With r2SCAN+rVV10, we obtain for Ba4In2O7 (space group Cmcm, orthorhombic) (remark: has imaginary modes; without LO-TO splitting) a highest Γ-point phonon frequency of 686 cm-1.